Compound	Symmetry	Case	Theory	Result
Ge6Si5C	P3m1, #156	-	GGA-PBEsol	density of states within about 0.4 eV of the Fermi level 0.094 states/eV per atom
Si4CGe3	Amm2, #38	-	r²SCAN	density of states within about 0.4 eV of the Fermi level 0.110 states/eV per atom
WP	I41md	neutral P vacancy, 36-atom cell	GGA-PBEsol	density of states within about 0.4 eV of the Fermi level 0.499 states/eV per atom
TaWS4	P-3m1	neutral S vacancy (site 1 of 4), 36-atom cell	PBE+D3(BJ)	density of states within about 0.4 eV of the Fermi level 0.285 states/eV per atom
ordered Zr0.5Ti0.5As	P-6m2, #187	P substituting for As (next to 6 Zr), sublattice concentration 1/16	GGA-PBEsol	density of states within about 0.4 eV of the Fermi level 0.426 states/eV per atom
ordered Sn0.5Ge0.25Si0.25	P3m1, #156	neutral missing Ge atom (next to 3 Si and 1 Sn), 32 atoms per supercell	r²SCAN	density of states within about 0.4 eV of the Fermi level 0.198 states/eV per atom
Ta2NbRu9	Cmmm, #65	-	WC	density of states within about 0.4 eV of the Fermi level 1.120 states/eV per atom
ordered PtIn1.5Ga0.5	P-4m2, #115	neutral native Ga interstitial, 24 atoms per supercell	GGA-PBE	density of states within about 0.4 eV of the Fermi level 0.395 states/eV per atom
CoFe2O4	Fd-3m, #227	-	r²SCAN	density of states within about 0.4 eV of the Fermi level 0.954 states/eV per atom; spin polarisation near the Fermi level 11.15 %; largest spin moment on one atom 3.135 μB
Fe3Sn	P6_3/mmc, #194	Pb substituting for Sn, with 16.7% lead	GGA-PBEsol	density of states within about 0.4 eV of the Fermi level 0.737 states/eV per atom; spin polarisation near the Fermi level -19.62 %; net spin moment of the cell 40.05 μB; largest spin moment on one atom 2.247 μB
Ni3C	R-3c	Au substituting for Ni, 1 in 24	r²SCAN	density of states within about 0.4 eV of the Fermi level 0.538 states/eV per atom
CuNiSe2	P3m1, #156	-	GGA-PBE	density of states within about 0.4 eV of the Fermi level 0.556 states/eV per atom